We ran HSE06+D3(BJ)//r²SCAN+rVV10 on an isolated C adatom on single-layer MoTe2 (remark: not checked against measurements; the adatom is metastable, as it's lower once it enters or rearranges the surface) and found that its adatom adsorption energy, E_ads = E(slab+atom) − E(slab) − E(atom) is -3.224 eV.
When a single hydrogen atom on the (110) face of iridium is calculated with GGA-PBEsol (remark: not checked against measurements), the adatom adsorption energy, E_ads = E(slab+atom) − E(slab) − E(atom) is -3.004 eV.
When a single copper atom on the (0001) face of zinc is calculated with RPBE (remark: the same calculation in r2SCAN+rVV10 missed its lab check on metal adatoms), the adatom adsorption energy, E_ads = E(slab+atom) − E(slab) − E(atom) is -1.655 eV.
We ran rev-vdW-DF2 on a lone Ag adatom on TiN(111) with a complete NH adlayer where the next N atoms would sit (remark: the same calculation in r2SCAN+rVV10 missed its lab check on metal adatoms; an idealized termination) and found that its adatom adsorption energy, E_ads = E(slab+atom) − E(slab) − E(atom) is -0.724 eV.
When a single tin atom on the (111) face of platinum is calculated with RPBE (remark: the same calculation in r2SCAN+rVV10 missed its lab check on metal adatoms), the adatom adsorption energy, E_ads = E(slab+atom) − E(slab) − E(atom) is -4.514 eV.
We ran r²SCAN+rVV10 on a single antimony atom on the (111) face of gold (remark: not checked against measurements) and found that its adatom adsorption energy, E_ads = E(slab+atom) − E(slab) − E(atom) is -3.330 eV.
When a single Mo atom adsorbed on a two-monolayer pseudomorphic Mo film on Ru(0001) is calculated with RPBE (remark: the same calculation in r2SCAN+rVV10 missed its lab check on metal adatoms; the adatom is partly embedded, or the surface buckles under it; the added element's arrangement is assumed), the adatom adsorption energy, E_ads = E(slab+atom) − E(slab) − E(atom) is -4.430 eV.
We ran r²SCAN+rVV10 on a single carbon atom on the (0001) face of osmium (remark: not checked against measurements) and found that its adatom adsorption energy, E_ads = E(slab+atom) − E(slab) − E(atom) is -7.697 eV.
When a single Co adatom on Cu(111) with Ta in a quarter of its top layer is calculated with r²SCAN+rVV10 (remark: this method missed its lab check on metal adatoms; the adatom is metastable, as it's lower once it enters or rearranges the surface; functionals disagree on its spin; the added element's arrangement is assumed), the adatom adsorption energy, E_ads = E(slab+atom) − E(slab) − E(atom) is -3.524 eV.
When an isolated Pt adatom on the clean p(2×2) buckled-dimer Ge(100) surface is calculated with r²SCAN+rVV10 (remark: this method missed its lab check on metal adatoms; a lower site may have been missed; the adatom is metastable, as it's lower once it enters or rearranges the surface), the adatom adsorption energy, E_ads = E(slab+atom) − E(slab) − E(atom) is -5.140 eV.
When a single osmium atom on the (111) face of aluminum is calculated with RPBE (remark: the same calculation in r2SCAN+rVV10 missed its lab check on metal adatoms; it's partly embedded in the top layer), the adatom adsorption energy, E_ads = E(slab+atom) − E(slab) − E(atom) is -5.733 eV.
When single-atom Y on H-saturated diamond(111) (one H per top-layer C) is calculated with GGA-PBEsol (remark: the same calculation in r2SCAN+rVV10 missed its lab check on metal adatoms), the adatom adsorption energy, E_ads = E(slab+atom) − E(slab) − E(atom) is -0.168 eV.
When a single niobium atom on the (111) face of palladium is calculated with r²SCAN+rVV10 (remark: this method missed its lab check on metal adatoms; the slab's magnetism may be an artefact), the adatom adsorption energy, E_ads = E(slab+atom) − E(slab) − E(atom) is -5.998 eV.
When a single Ti adatom on Hf(0001) is calculated with GGA-PBEsol (remark: the same calculation in r2SCAN+rVV10 missed its lab check on metal adatoms), the adatom adsorption energy, E_ads = E(slab+atom) − E(slab) − E(atom) is -4.578 eV.
We ran r²SCAN+rVV10 on one adsorbed H atom on the bare (100) surface of MgO (remark: not checked against measurements) and found that its adatom adsorption energy, E_ads = E(slab+atom) − E(slab) − E(atom) is -0.587 eV.
When a single magnesium atom on the (110) face of tungsten is calculated with RPBE (remark: the same calculation in r2SCAN+rVV10 missed its lab check on metal adatoms), the adatom adsorption energy, E_ads = E(slab+atom) − E(slab) − E(atom) is -1.790 eV.